Simulation summary

formula, symmetry, case, theory, remark, theoretical bandgap [eV]
MoRuNi2, I-4m2, -, BEEF-vdW, -, 0.00
CsLiMnTe2, I-4m2, +1.6% biaxial strain parallel to (001), GW (G0W0@r2SCAN), not the ground state, 2.89
CaLaCu, Cmcm, -, HSE12, -, 0.00
RbMgAuSe2, P2/c, -, hybrid DFT (HSE06), -, 3.01